ωB97M-V//ωB97X-D3(BJ) run on gas-phase dissociative ionization e⁻ + GaEt → Ga⁺ + C2H5 + 2 e⁻ (remark: not checked against measurements) finished: thermochemical threshold at 0 K = 8.31 eV
HSE06 on r²SCAN geometries run on a-InGaZnO4 (cooling rate 270 K/ps), O atom (bonded to 1 In and 3 Zn; 3.08 Å from the defect) at an O vacancy holding one H (charge +1; as H on metal; the missing O was bonded to 1 In and 2 Ga; nearest metals Ga at 1.8 Å, Ga at 2.0 Å, In at 2.5 Å, In at 3.2 Å and Zn at 3.2 Å) (remark: such values missed their lab check; a learned potential made the glass; includes a lasting rearrangement of the glass) finished: nuclear quadrupole coupling constant C_Q of ¹⁷O = 4.29 MHz
PBEsol on HSE06 geometries run on overlayer of HfO2 on (001)-oriented GaAs terminated by gallium atoms, model's 2 Ga atoms bonded to two As, one H and one O in the GaAs in a stack (remark: atoms' shifts narrowly missed their lab check; one small model of the interface) finished: mean initial-state Ga 2p binding energy shift relative to the average in the GaAs interior = -0.56 eV, lowest initial-state Ga 2p BE shift with respect to the average line position in the GaAs interior = -0.64 eV, maximum initial-state Ga 2p binding energy with the mean line inside the GaAs taken as zero = -0.47 eV
ωB97X-D3(BJ) run on gaseous GePhCl3, name: trichloro(phenyl)germane finished: r(Ge-C) (center to ligand) = 1.915 Å, r(Ge-Cl) (center to ligand) = 2.128 Å, narrowest C–Ge–Cl angle = 111 deg, ∠(C–Ge–Cl)_max = 113 deg, smallest angle between two Ge–Cl bonds at the same Ge atom = 107 deg, maximum Cl-Ge-Cl angle = 108 deg
transition-state theory on r²SCAN+rVV10 run on bare ruthenium(0001), reaction Ru(C6H6)(chd) → Ru(chd)* + C6H6* (Ru(C6H6)(chd) = (benzene)(1,3-cyclohexadiene)ruthenium) at a full inhibitor layer of acetylacetone (enol) (bound by Hacac → C5H7O2* + ½ H2; 2.5 per nm²), 1.57 nm² cell, gas at 10 Pa (remark: not checked against measurements; an upper limit; from a constrained structure, not a true saddle; the inhibitors move aside, over an unknown barrier; the true top may be higher; with estimated vibrations) finished: log10(A / s⁻¹) for the reaction from the adsorbed state at 250 °C = 11.9, log10 of the first-order rate constant for reaction of the adsorbed species, in s⁻¹, at 250 °C = -11.1
DFT (PBEsol) run on antipolar orthorhombic ZrO2 (Pbca) with 12.5% of the cations replaced by Y and 6.25% of the anions by F, stress-free, one quasi-random Zr28Y4O60F4 cell (remark: not checked against measurements) finished: smallest pseudocubic lattice constant = 5.073 Å, median of the three pseudocubic lattice parameters = 5.125 Å, longest pseudocubic lattice parameter = 5.271 Å
PBE0-D3(BJ) run on gas-phase reaction CBr2 → CBr + Br finished: C-L bond length in the reactant (L = leaving ligand, bound through Br) = 1.875 Å, cumulative Wiberg-Mayer bond order of the leaving ligand to the remaining fragment = 1.36, relaxed force constant (1/compliance constant) of the scissile bond = 243 N/m, sum of Bader atomic charges over the leaving ligand in the reactant = 0.00 e, electronic dissociation energy to unrelaxed fragments = 288 kJ/mol
harmonic transition-state theory on optB88-vdW//rev-vdW-DF2 run on dissociation of adsorbed AlH3F into adsorbed AlH3 and F on W(110) (remark: the same calculation in rev-vdW-DF2 missed its lab check on barriers) finished: log10 k_fwd (s⁻¹) at 200 °C = 1.7, log10 k_fwd (s⁻¹) at 300 °C = 3.6, log10 k_fwd (s⁻¹) at 400 °C = 5.0, log10 of the site-normalized backward rate constant in s⁻¹ at unit coverages, 300 °C = 11.3
DFT-LDA run on Zn/Ti co-substituted wurtzite AlN with cation-site fractions of 16.7% Zn and 16.7% Ti, (0001) film at -1% biaxial strain, one quasi-random Al32Zn8Ti8N48 cell (remark: not checked against measurements) finished: clamped static relative permittivity perpendicular to the c axis = 10.21, static dielectric constant parallel to c at constant strain, ε∥^S = 12.46
ωB97M-V//ωB97X-D3(BJ) run on the gas-phase dissociative electron attachment e⁻ + RhBr → Rh⁻ + Br (remark: not checked against measurements; includes a large, rough spin-orbit shift; an atom's spin-orbit lowering may be too small) finished: thermochemical threshold at 0 K = 2.20 eV
transition-state theory on rev-vdW-DF2//r²SCAN+rVV10 run on bare molybdenum(110), reaction Mo(MeCp)(CO)2(NO) → O* + C8H7MoNO2* (Mo(MeCp)(CO)2(NO) = dicarbonyl(methylcyclopentadienyl)(nitrosyl)molybdenum), 1.12 nm² cell, gas at 10 Pa (remark: this method missed its lab check on sticking probabilities; the adsorbed molecule has a nearly broken bond) finished: log10(r_net / s⁻¹) per site at 150 °C, competing reactions neglected = 4.2, log10(r_net / s⁻¹) per site at 250 °C, competing reactions neglected = 4.2, log10(r_net / s⁻¹) per site at 350 °C, competing reactions neglected = 4.1, log10(r_net / s⁻¹) per site at 450 °C, competing reactions neglected = 4.1
B3LYP-D4/C-PCM run on intermediate in the aqueous cleavage of the Si-N bond of Si(NH2)2F-NHSiH3 (a cluster model of silicon nitride) by F⁻, 1 further explicit water, etchant at 1 mol/L, associative path; at this point: adduct finished: Si–N(leaving group) distance = 1.753 Å
r²SCAN + harmonic transition-state theory run on Si dangling bond back-bonded to three Si atoms near the SiO2/Si(001) interface, 0.7 Å into the Si from interface 2, total charge +1, reaction: Si-H + H on an anion → bare Si + H2 (remark: one path at one site in one model; the reactants have a lower arrangement; only H's modes are counted; no tunnelling; the same calculation in HSE06 missed its lab check) finished: hydrogen/deuterium rate ratio of the forward reaction at 125 °C = 3.2, hydrogen/deuterium rate ratio of the forward reaction at 400 °C = 2.1
TASK on r²SCAN geometries run on Zn-substituted InAs (F-43m, 1.56% Zn occupancy on the In site, 2.8×10²⁰ cm⁻³), periodic array of neutral dopants, at the undoped r2SCAN+rVV10 lattice, no spin-orbit coupling (remark: not checked against measurements) finished: M_rms·V_cell for dopant scattering of holes (q = 0.45 Å⁻¹, states 0.17 eV from Ev) = 37 eV Å³
ωB97M-V/C-PCM//B3LYP-D4 run on aqueous Ge-Si scission with HF as the etching species (Ge(SiH3)(OH)2-SiH3 cluster for SiGe), 3 further explicit waters, etchant at 1 mol/L, associative path (remark: this method missed its lab check; ωB97M-V's barriers for Ge and SiGe are far above those from measured etch rates) finished: Gibbs free energy barrier at 25 °C (largest rise from the reactants or any preceding minimum) = 153.8 kJ/mol, log₁₀(k_TST/s⁻¹) per bond (25 °C, [etchant] = 1 M) = -14.2
transition-state theory on rev-vdW-DF2//r²SCAN+rVV10 run on hydrogen-passivated germanium (111) surface, reaction BCl3(g) + H* → BCl2* + HCl(g) (exchange with a surface group; the two bonds swap partners) at a surface Ge atom, 1.25 nm² cell (remark: not checked against measurements) finished: log10(rate/s⁻¹) per free site from the gas at 1 Torr, 300 °C = -7.5, log10(rate/s⁻¹) per free site from the gas at 1 Torr, 400 °C = -6.1, log10(rate/s⁻¹) per free site from the gas at 1 Torr, 500 °C = -4.9, log10 k_ads→TS (k in s⁻¹) at 300 °C = 1.8, log10 k_ads→TS (k in s⁻¹) at 400 °C = 3.4, log10 k_ads→TS (k in s⁻¹) at 500 °C = 4.7